Computed values

When the reaction Ru(CH2CHCHCH2)(CO)3(g) + 4/3 HCHO(g) → Ru(s) + 2 C2H2(g) + 13/3 CO(g) + 7/3 H2(g) is calculated with optB88-vdW//rev-vdW-DF2 (remark: this method missed its lab check, putting depositions too far uphill), the reaction energy without zero-point or thermal corrections is 7.33 eV, the Gibbs free energy of reaction at 200 °C and 1 bar partial pressure of each gas is 2.28 eV, the Gibbs free energy of reaction at 300 °C and 1 bar partial pressure of each gas is 1.38 eV and the Gibbs free energy of reaction at 400 °C and 1 bar partial pressure of each gas is 0.49 eV.
We ran r²SCAN+rVV10//rev-vdW-DF2 on the reaction MoO2Cl2(g) + 2 NH3(g) → Mo(s) + N2(g) + 2 HCl(g) + 2 H2O(g) (remark: this method missed its lab check, putting depositions too far uphill) and found that its reaction energy without zero-point or thermal corrections is 2.31 eV, its Gibbs free energy of reaction at 200 °C and 1 bar partial pressure of each gas is 0.82 eV, its Gibbs free energy of reaction at 300 °C and 1 bar partial pressure of each gas is 0.56 eV and its Gibbs free energy of reaction at 400 °C and 1 bar partial pressure of each gas is 0.30 eV.
When the deposition of NiSi2(s) from Ni(CH2CHCH2)2(g) and 2/3 Si3H8(g), releasing 2 CH3CHCH2(g) and 5/3 H2(g) is calculated with r²SCAN+rVV10//rev-vdW-DF2 (remark: this method missed its lab check, putting depositions too far uphill), the reaction energy without zero-point or thermal corrections is -3.29 eV, the Gibbs free energy of reaction at 200 °C and 1 bar partial pressure of each gas is -4.33 eV, the Gibbs free energy of reaction at 300 °C and 1 bar partial pressure of each gas is -4.56 eV and the Gibbs free energy of reaction at 400 °C and 1 bar partial pressure of each gas is -4.79 eV.
We ran RPBE//rev-vdW-DF2 on the reaction Rh(CH2CHCHCH2)Cp(g) + 1/4 CH3OH(g) → Rh(s) + CpH(g) + CH2CHCHCH2(g) + 1/4 CO(g) (remark: this method missed its lab check, putting depositions too far uphill) and found that its reaction energy without zero-point or thermal corrections is 0.15 eV, its Gibbs free energy of reaction at 200 °C and 1 bar partial pressure of each gas is -0.78 eV, its Gibbs free energy of reaction at 300 °C and 1 bar partial pressure of each gas is -0.96 eV and its Gibbs free energy of reaction at 400 °C and 1 bar partial pressure of each gas is -1.14 eV.
When the overall reaction 2 PtF6(g) + 4 SiH3Cl(g) → Pt2Si(s) + 3 SiF4(g) + 4 H2(g) + 4 HCl(g) is calculated with RPBE//rev-vdW-DF2 (remark: this method missed its lab check, putting depositions too far uphill), the reaction energy without zero-point or thermal corrections is -30.44 eV, the Gibbs free energy of reaction at 200 °C and 1 bar partial pressure of each gas is -32.98 eV, the Gibbs free energy of reaction at 300 °C and 1 bar partial pressure of each gas is -33.48 eV and the Gibbs free energy of reaction at 400 °C and 1 bar partial pressure of each gas is -33.99 eV.
We ran optB88-vdW//rev-vdW-DF2 on the reaction 2 Co(EtCp)2(g) + 9/2 [Al(N(CH3)2)3]2(g) + 49/2 H2(g) → Co2Al9(s) + 27 CH3NCH2(g) + 28 CH4(g) (remark: this method missed its lab check, putting depositions too far uphill) and found that its reaction energy without zero-point or thermal corrections is 16.97 eV, its Gibbs free energy of reaction at 200 °C and 1 bar partial pressure of each gas is -4.09 eV, its Gibbs free energy of reaction at 300 °C and 1 bar partial pressure of each gas is -8.57 eV and its Gibbs free energy of reaction at 400 °C and 1 bar partial pressure of each gas is -12.93 eV.
We ran RPBE//rev-vdW-DF2 on the reaction Ta((CH3)3CN)(N(CH3)2)3(g) + 4 SiH3Cl(g) → TaSi2(s) + CH3C(CH2)CH3(g) + 2 CH3NCH2(g) + 2 SiCl2(g) + 2 HCN(g) + 19/2 H2(g) (remark: this method missed its lab check, putting depositions too far uphill) and found that its reaction energy without zero-point or thermal corrections is 8.00 eV, its Gibbs free energy of reaction at 200 °C and 1 bar partial pressure of each gas is -0.70 eV, its Gibbs free energy of reaction at 300 °C and 1 bar partial pressure of each gas is -2.22 eV and its Gibbs free energy of reaction at 400 °C and 1 bar partial pressure of each gas is -3.77 eV.
We ran r²SCAN+rVV10//rev-vdW-DF2 on the reaction Ti(C6H6)2(g) + 3 Al(CH3)3(g) + 9/2 H2(g) → Al3Ti(s) + 2 C6H6(g) + 9 CH4(g) (remark: this method missed its lab check, putting depositions too far uphill) and found that its reaction energy without zero-point or thermal corrections is -8.08 eV, its Gibbs free energy of reaction at 200 °C and 1 bar partial pressure of each gas is -7.90 eV, its Gibbs free energy of reaction at 300 °C and 1 bar partial pressure of each gas is -8.03 eV and its Gibbs free energy of reaction at 400 °C and 1 bar partial pressure of each gas is -8.12 eV.
We ran RPBE//rev-vdW-DF2 on the reaction Ni(CH2CHCH2)Cp(g) + 2 SiH3Cl(g) → NiSi(s) + 8/5 CpH(g) + SiCl2(g) + 16/5 H2(g) (remark: this method missed its lab check, putting depositions too far uphill) and found that its reaction energy without zero-point or thermal corrections is 0.12 eV, its Gibbs free energy of reaction at 200 °C and 1 bar partial pressure of each gas is -1.68 eV, its Gibbs free energy of reaction at 300 °C and 1 bar partial pressure of each gas is -2.01 eV and its Gibbs free energy of reaction at 400 °C and 1 bar partial pressure of each gas is -2.34 eV.
When the reaction Co(acac)3(g) + 3 Al(CH3)2Cl(g) → CoAl(s) + 1/2 AlCl3(g) + 3/2 AlCl(g) + 21/4 C2H4(g) + 6 CO(g) + 9/2 CH4(g) (acac: acetylacetonate) is calculated with optB88-vdW//rev-vdW-DF2 (remark: this method missed its lab check, putting depositions too far uphill), the reaction energy without zero-point or thermal corrections is 10.29 eV, the Gibbs free energy of reaction at 200 °C and 1 bar partial pressure of each gas is 0.01 eV, the Gibbs free energy of reaction at 300 °C and 1 bar partial pressure of each gas is -1.93 eV and the Gibbs free energy of reaction at 400 °C and 1 bar partial pressure of each gas is -3.84 eV.
When the reaction 2 MoOCl4(g) + 14/3 SiH3Cl(g) → MoSi2(s) + MoO2Cl2(g) + 8/3 SiCl4(g) + 7 H2(g) is calculated with RPBE//rev-vdW-DF2 (remark: this method missed its lab check, putting depositions too far uphill), the reaction energy without zero-point or thermal corrections is -4.93 eV, the Gibbs free energy of reaction at 200 °C and 1 bar partial pressure of each gas is -6.75 eV, the Gibbs free energy of reaction at 300 °C and 1 bar partial pressure of each gas is -7.08 eV and the Gibbs free energy of reaction at 400 °C and 1 bar partial pressure of each gas is -7.42 eV.
When the reaction Ir(EtCp)(cod)(g) + 81/2 H2O2(g) → Ir(s) + 15 CO2(g) + 51 H2O(g) (cod: 1,5-cyclooctadiene) is calculated with r²SCAN+rVV10//rev-vdW-DF2 (remark: this method missed its lab check, putting depositions too far uphill), the reaction energy without zero-point or thermal corrections is -129.43 eV, the Gibbs free energy of reaction at 200 °C and 1 bar partial pressure of each gas is -146.43 eV, the Gibbs free energy of reaction at 300 °C and 1 bar partial pressure of each gas is -149.78 eV and the Gibbs free energy of reaction at 400 °C and 1 bar partial pressure of each gas is -153.05 eV.